Within G₀W₀@r2SCAN, GeB₅O₇F₃ [Cc] is found to have a smallest direct energy gap from single-shot GW with r²SCAN orbitals and eigenvalues of 8.83 eV and an Eg,dir − Eg (G0W0 on r2SCAN) of 0.14 eV. Within r2SCAN meta-GGA, La2H5 [P4/mmm] is found to have an electrical resistivity of a square nanowire 8 nm wide at 300 K (r2SCAN) of 83.7 μΩ cm. Zn₃Ni₂Ca [P6/mmm] was studied in DFT (PBEsol), where its ρ(300 K) for 8 nm × 8 nm wire equals 12.9 μΩ cm. Ta₄Ca₃O₁₂F₂ [R3̄m] was studied in HSE06 hybrid DFT, where its heat of formation equals -3.25 eV/atom. Within r2SCAN+rVV10, LaCaN₂H [Pmn2₁] is found to have a heat of formation of -1.19 eV/atom. WB₂ [Pmmn] was studied in DFT (PBEsol), where its ρel-ph (T = 300 K, lowest-resistivity direction) equals 7.50 μΩ cm, its ratio of the resistivity along the least conductive direction to that along the most conductive equals 1.67, its phonon-limited electrical resistivity at 77 K from the Ziman formula equals 0.91 μΩ cm, its phonon-limited TCR at 300 K equals 0.48 % per K, its electron momentum relaxation time at 300 K (Drude model) equals 27.1 fs and its unscreened plasma energy ħω_p calculated with the PBEsol functional equals 4.39 eV. BeOsGe [I4mm] was studied in PBEsol, Reuss's bound at 300 K, where its Reuss-averaged bulk modulus at 300 K (PBEsol) equals 220.7 GPa. Within r2SCAN+rVV10, SnGa₂SiS₆ [P1] is found to have a calculated band-gap energy of 2.70 eV.